Computed values

Within LDA on r2SCAN+rVV10 geometries, a free-standing (111) film of 5 cation layers cut from monoclinic (P21/c) ZrO2 (with 1 NH3 taken up on each face per 49 Å² cell) (remark: not checked against measurements) is found to have a surface energy (mean of both faces, relative to the crystal and free NH3 at 0 K) of 0.95 J/m2, an energy relative to the bulk monoclinic (P21/c) phase and free NH3 at 0 K of 292.0 meV per cation and an energy change from the bare film (per NH3 taken up, negative if favorable) of -1.765 eV.